Calculated properties

HSE06 run on Ag3NO3Se [R3c, No. 161] finished: theoretical smallest direct gap = 1.990 eV